Simulation summary

1. TiPN$_{3}$ (C2/c, no. 15): r2SCAN magnetic moment 0.00 μB per atom
2. Zr3Ti2Al3 (P63/mcm): r2SCAN ρ$_{calc}$ 4.86 g/cc, energy of cohesion 5.06 eV atom⁻¹, total DOS at the Fermi energy 0.971 per eV per atom